DFT results

r2SCAN+rVV10 with HSE06 band edges gives K$_2$PdCl$_6$(111) on Si(111) a valence band offset E$_v$(film) − E$_v$(substrate) of -0.833 eV and a conduction band offset E$_c$(film) − E$_c$(substrate) of 0.189 eV. r2SCAN+rVV10 with HSE06 band edges predicts that InGaSb$_2$(100) [zincblende (110)] on RbDyS$_2$(0001), coincidence cell 2 (remark: 4f levels left out) has a valence band offset E$_v$(film) − E$_v$(substrate) of -0.206 eV and a conduction band offset E$_c$(film) − E$_c$(substrate) of -3.23 eV. r2SCAN+rVV10 with HSE06 band edges gives Rh$_2$O$_3$(100) on Cu$_2$ZnSnS$_4$(001), coincidence cell 3 a valence band offset E$_v$(film) − E$_v$(substrate) of -0.396 eV and a conduction band offset E$_c$(film) − E$_c$(substrate) of 0.837 eV. r2SCAN+rVV10 with HSE06 band edges gives AuI(001) on hexagonal MoTe$_2$(0001) a valence band offset E$_v$(film) − E$_v$(substrate) of -0.136 eV and a conduction band offset E$_c$(film) − E$_c$(substrate) of 0.758 eV. r2SCAN+rVV10 with HSE06 band edges gives ScAl$_3$N$_4$(010) [wurtzite (11-20)] on AlP(110) a valence band offset E$_v$(film) − E$_v$(substrate) of -1.61 eV and a conduction band offset E$_c$(film) − E$_c$(substrate) of 1.16 eV. r2SCAN+rVV10 with HSE06 band edges gives AlN(10$\bar{1}$0) on BaS$_3$(001) a valence band offset E$_v$(film) − E$_v$(substrate) of -1.09 eV and a conduction band offset E$_c$(film) − E$_c$(substrate) of 2.11 eV. r2SCAN+rVV10 with HSE06 band edges gives ZnRh$_2$O$_4$(100) on HgI$_2$(001) a valence band offset E$_v$(film) − E$_v$(substrate) of -0.748 eV and a conduction band offset E$_c$(film) − E$_c$(substrate) of 0.416 eV. r2SCAN+rVV10 with HSE06 band edges predicts that Si$_2$CN$_4$(100) on InAs(110) has a valence band offset E$_v$(film) − E$_v$(substrate) of -1.70 eV and a conduction band offset E$_c$(film) − E$_c$(substrate) of 3.78 eV. r2SCAN+rVV10 with HSE06 band edges gives MgSc$_2$S$_4$(100) on SrBi$_2$Ta$_2$O$_9$(100) a valence band offset E$_v$(film) − E$_v$(substrate) of 1.57 eV and a conduction band offset E$_c$(film) − E$_c$(substrate) of 0.446 eV. r2SCAN+rVV10 with HSE06 band edges gives rhombohedral MoS$_2$(0001) on MoO$_3$(100) a valence band offset E$_v$(film) − E$_v$(substrate) of 2.86 eV and a conduction band offset E$_c$(film) − E$_c$(substrate) of 1.07 eV. r2SCAN+rVV10 with HSE06 band edges gives ZrCoBi(110) on AgInS$_2$(101) a valence band offset E$_v$(film) − E$_v$(substrate) of 0.451 eV and a conduction band offset E$_c$(film) − E$_c$(substrate) of 0.292 eV. r2SCAN+rVV10 with HSE06 band edges predicts that NbFeSb(110) on polar orthorhombic ZrO$_2$(110) has a valence band offset E$_v$(film) − E$_v$(substrate) of 3.42 eV and a conduction band offset E$_c$(film) − E$_c$(substrate) of -0.822 eV. r2SCAN+rVV10 with HSE06 band edges gives P4/nmm PrOI(001) on Fd-3m Si(100) (remark: 4f levels left out) a valence band offset E$_v$(film) − E$_v$(substrate) of -2.09 eV and a conduction band offset E$_c$(film) − E$_c$(substrate) of 1.11 eV. r2SCAN+rVV10 with HSE06 band edges predicts that K$_2$HgO$_2$(001) on InGa$_3$N$_4$(010) [wurtzite (11-20)] has a valence band offset E$_v$(film) − E$_v$(substrate) of -0.565 eV and a conduction band offset E$_c$(film) − E$_c$(substrate) of 0.534 eV. r2SCAN+rVV10 with HSE06 band edges gives F-43m CuI(110) on P213 ZrOS(110) a valence band offset E$_v$(film) − E$_v$(substrate) of 1.59 eV and a conduction band offset E$_c$(film) − E$_c$(substrate) of 0.666 eV. r2SCAN+rVV10 with HSE06 band edges predicts that Fm-3m CaS(100) on Pnma YCuS2(100) has a valence band offset E$_v$(film) − E$_v$(substrate) of -0.747 eV and a conduction band offset E$_c$(film) − E$_c$(substrate) of -0.00323 eV. r2SCAN+rVV10 with HSE06 band edges predicts that Ba$_2$MgWO$_6$(110) on InGaP$_2$(100) [zincblende (110)] has a valence band offset E$_v$(film) − E$_v$(substrate) of -2.69 eV and a conduction band offset E$_c$(film) − E$_c$(substrate) of -0.185 eV. r2SCAN+rVV10 with HSE06 band edges gives Zn$_2$PN$_3$(100) on OsAs$_2$(010) a valence band offset E$_v$(film) − E$_v$(substrate) of -1.05 eV and a conduction band offset E$_c$(film) − E$_c$(substrate) of 1.91 eV. r2SCAN+rVV10 with HSE06 band edges gives KCl(110) on SnO$_2$(110), coincidence cell 3 a valence band offset E$_v$(film) − E$_v$(substrate) of 0.0390 eV and a conduction band offset E$_c$(film) − E$_c$(substrate) of 3.78 eV. r2SCAN+rVV10 with HSE06 band edges gives Pnma CaSc2O4(001) on F-43m InSb(110) a valence band offset E$_v$(film) − E$_v$(substrate) of -2.76 eV and a conduction band offset E$_c$(film) − E$_c$(substrate) of 2.35 eV. r2SCAN+rVV10 with HSE06 band edges predicts that Pb$_2$ZrTiO$_6$(110) [perovskite (100)] on Sr$_2$Ta$_2$O$_7$(010), coincidence cell 2 has a valence band offset E$_v$(film) − E$_v$(substrate) of 1.70 eV. r2SCAN+rVV10 with HSE06 band edges predicts that CuGaS$_2$(110) on SiC(110) [F$\bar{4}$3m] has a valence band offset E$_v$(film) − E$_v$(substrate) of 0.487 eV and a conduction band offset E$_c$(film) − E$_c$(substrate) of 0.447 eV. r2SCAN+rVV10 with HSE06 band edges predicts that P63/mmc WS2(0001) on F-43m InP(111)B has a valence band offset E$_v$(film) − E$_v$(substrate) of -0.651 eV and a conduction band offset E$_c$(film) − E$_c$(substrate) of -0.529 eV. r2SCAN+rVV10 with HSE06 band edges gives Pmc21 ScAlN2(010) [wurtzite (10-10)] on P-421m AgYTe2(100), fit 3 a valence band offset E$_v$(film) − E$_v$(substrate) of -1.36 eV and a conduction band offset E$_c$(film) − E$_c$(substrate) of 1.41 eV.